DFT results

crystal, symmetry, case, theory, remark, result
"NH2/NH-terminated amorphous Si3N4 (4.3 NH2/nm², 4.3 NH/nm²)", -, "reaction N-H* + Mo(MeCp)(CO)2(NO) → N-Mo(CO)2(NO)* + MeCpH (Mo(MeCp)(CO)2(NO) = dicarbonyl(methylcyclopentadienyl)(nitrosyl)molybdenum) at a full inhibitor layer of acetylacetone (enol) (bound by Hacac + NH2* → C5H7O2* + NH3; 3.4 per nm²), at a gas pressure of 10 Pa, in a 1.16 nm² simulation cell", transition-state theory on r2SCAN+rVV10, "not checked against measurements; from a constrained structure, not a true saddle; its edge-sharing tetrahedra may be unusually reactive; one patch of a glass that a learned potential made; the slab has a lower form; with estimated vibrations", log10(A / s⁻¹) for the reaction from the adsorbed state at 250 °C 11.7; log10(k/s⁻¹) from the adsorbed state at 250 °C -42.9
wurtzite AlN alloyed with Y at 33.3% of the cation sites, -, "no applied stress, one SQS realization with cell contents Al32Y16N48", DFT-LDA, not checked against measurements, lattice constant a 3.325 Å; unit-cell edge c 5.108 Å
sinoite (Si2N2O), -, "oxygen–silicon divacancy, charge -3, spin 1/2, about C1 symmetry, nucleus: N with 3 Si at 1.72 to 1.74 Å, 1.74 Å from the atom with the most spin", DD-PBE0 on HSE06 geometries, -, a_iso(¹⁴N) 23.4 MHz; b(¹⁴N) in A∥ = a + 2b 3.22 MHz; ¹⁴N quadrupole coupling constant e²qQ/h -2.28 MHz; spin-up minus spin-down electron count in the atom's Voronoi cell 0.064 electrons
gas-phase reaction Al(dmap)(CH3)2 → Al(dmap)(CH3) + CH3, -, dmap: 1-dimethylamino-2-propoxide, a collision-limit estimate on r2SCAN-D4//PBE0-D3(BJ) with Lindemann falloff, not checked against measurements, "common logarithm of an upper bound to k in s⁻¹ at 300 °C, N2 bath gas at 100 Pa -12.2"
amorphous GaZnO_x (Ga/Zn = 5/1), -, "O atom (bonded to 2 Ga and 1 Zn at 1.84 to 2.03 Å) (the higher in coupling of 2 such), defect-free, melt-quenched sample 2", HSE06 on r2SCAN geometries, "such values missed their lab check; a learned potential made the glass; the sign means little, as η is near 1", ¹⁷O quadrupolar coupling constant C_Q 2.35 MHz
an adlayer of atomic Cl on Si-terminated IrSi(011) (axes b < a < c), -, 1.57 nm² cell, r2SCAN+rVV10//rev-vdW-DF2, not checked against measurements, mean energy of formation per adsorbate from Cl2(g) at 10.2 per nm² -1.93 eV
wurtzite CoO(0001) with 5.7 bridging OH per nm² (a model of cobalt's native oxide), -, "MoCl5 adsorbed, 1.40 nm² cell", r2SCAN+rVV10, not checked against measurements; includes a rearrangement of the surface, E_ads of the molecule (negative = bound) -4.48 eV
YAlGe, "Cmcm, orthorhombic", "after r2SCAN structural relaxation, unit cell with a < c < b", HSE06 + Boltzmann transport with a constant relaxation time, the same calculation in r2SCAN missed its lab check on Hall coefficients for a constant mean free path; a component's sign depends on the scattering that is assumed; so anisotropic that a polycrystal's value can lie far from the mean, "ordinary RH at 295 K (H ∥ a, low-field limit, negative if electron-like) -0.861 ×10⁻¹⁰ m³/C; normal Hall coefficient at 295 K (low field along b, negative for n-type conduction) -3.77 ×10⁻¹⁰ m³/C; low-field ordinary RH (295 K, H ∥ c) 7.61 ×10⁻¹⁰ m³/C; orientationally averaged weak-field ordinary Hall coefficient at 295 K 0.993 ×10⁻¹⁰ m³/C"
Σ51 (551)[1-10] symmetric tilt grain boundary in bcc W, -, -, RPBE, not checked against measurements; may depend on the cell's size, ideal work of separation 4.46 J/m²
"H_i defect in amorphous In-Ga-Zn oxide, cation ratio In:Ga:Zn = 1:2:1", -, "number of atoms: 171, sample index: 1", r2SCAN + transition-state theory, "a learned potential made the glass; the activation energy is too high, to judge by measurements", "log10 D (cm²/s) at 100 °C, q = +1 -19.1; log10 D (cm²/s) at 200 °C, q = +1 -15.2; log10 D (cm²/s) at 300 °C, q = +1 -12.7; log10 D (cm²/s) at 400 °C, q = +1 -10.9"
a-InGaZnO (In:Ga:Zn = 3:1:2), -, "In atom (bonded to 4 O; to 5 O without the defect; 3.61 Å from the defect) at interstitial H (charge -1; as a hydroxyl; nearest metals Zn at 2.5 Å, Ga at 2.9 Å, In at 2.9 Å, Ga at 2.9 Å and In at 3.0 Å)", HSE06 on r2SCAN geometries, "such values missed their lab check, which had only other elements; a learned potential made the glass; it may ionize in a larger cell; metals trap two of the electrons, and in HSE06 such forms are almost never as stable as charge +1; the sign means little, as η is near 1", indium-115 quadrupolar coupling C_Q -317 MHz
hexagonal CdSe, -, Sb substituting for Cd, DD-RSH-CAM, -, 0–0 transition energy for electron capture starting from charge state +2 1.54 eV; structural relaxation energy after a defect of charge +2 captures an electron 0.37 eV; mean phonon energy of the q → q − 1 electron-capture transition with q = +2 23 meV; lower limit on the Huang–Rhys factor for electron capture by a center of charge +2 16.6; classical nonradiative multiphonon (NMP) barrier for electron capture in charge state +2 0.91 eV; peak photon energy emitted if electron capture by the +2 charge state is radiative 1.17 eV